DFT results

reaction RuF* → Ru* + F* on Ru(0001) precovered with 7.9 SiF per nm², slab cell with a surface area of 1.02 nm²; rev-vdW-DF2 (remark: this method puts whole depositions too far uphill; the layer rearranges into a lower form than its reference; the layer has a lower arrangement that the search missed; the search may have missed a lower arrangement of the layer); reaction energy with each species adsorbed separately -0.02 eV
Al(CH3)Br* → Al(CH3)* + Br* on Mo(111); rev-vdW-DF2 (remark: this method puts whole depositions too far uphill); reaction energy with each species adsorbed separately -0.35 eV